Calculated properties

r²SCAN run on Cu2Ga3 in P-3m1 finished: volume = 14.9 Å³/atom
r²SCAN run on ordered GeTe0.5Se0.5 in P2_1/m, no. 11 finished: volume = 26.2 Å³/atom